{"formula": "ordered AlAs0.25P0.75", "sg": "P-43m", "xc": "PET-OMat-S (machine-learned potential)", "ΔH_f [eV/atom]": -0.59}
{"formula": "GeNiPdSi", "sg": "Pmc2_1", "xc": "GGA-PBE", "ΔH_f [eV/atom]": -0.41}
{"formula": "Cr4MnVO8", "sg": "F-43m", "xc": "GGA-PBEsol", "remark": "not the ground state", "ΔH_f [eV/atom]": -1.85}
{"formula": "CoScSi", "sg": "Pnma", "xc": "DFT-LDA", "ΔH_f [eV/atom]": -0.96}
{"formula": "Cd5S3SeTe", "sg": "R3m", "xc": "GGA-PBE", "remark": "doubtful: it includes the strain energy of another functional's geometry", "ΔH_f [eV/atom]": -0.55}
{"formula": "C3PbSi2", "sg": "Imm2", "xc": "PBE+D3", "remark": "doubtful: it includes the strain energy of another functional's geometry", "ΔH_f [eV/atom]": 0.37}
{"formula": "O6TiY3", "sg": "R3", "xc": "GGA-PBEsol", "remark": "doubtful: it includes the strain energy of another functional's geometry", "ΔH_f [eV/atom]": -3.42}
{"formula": "Cr2MoN2Nb", "sg": "P4mm", "xc": "GGA-PBE", "ΔH_f [eV/atom]": -0.52}
{"formula": "TiW", "sg": "Cmmm", "xc": "GGA-PBE", "remark": "doubtful: it includes the strain energy of another functional's geometry", "ΔH_f [eV/atom]": 0.01}
{"formula": "Li2GeO3", "sg": "Cmc21", "xc": "GGA-PBE", "ΔH_f [eV/atom]": -1.97}
{"formula": "AgCuTi2", "sg": "P4mm", "xc": "DFT-LDA", "remark": "doubtful: it includes the strain energy of another functional's geometry", "ΔH_f [eV/atom]": -0.12}
{"formula": "3R-NbSe2", "sg": "R3m", "xc": "rev-vdW-DF2", "ΔH_f [eV/atom]": -0.85}
{"formula": "CuPt-ordered In0.5Ga0.5Sb", "sg": "R3m", "xc": "PET-OMat-S (machine-learned potential)", "ΔH_f [eV/atom]": -0.11}
{"formula": "Ga2InO6Sc", "sg": "R3", "xc": "WC", "ΔH_f [eV/atom]": -2.26}
{"formula": "Al2MgO4 spinel", "sg": "Fd-3m", "lab value": "formation enthalpy -2299.3 kJ/mol (spinel, 298 K)", "xc": "r²SCAN+D3(BJ)", "remark": "doubtful: it includes the strain energy of another functional's geometry", "ΔH_f [eV/atom]": -3.26}
{"formula": "AlCNbTi", "sg": "P-6m2", "xc": "MACE-MPA-0 (machine-learned potential)", "ΔH_f [eV/atom]": -0.66}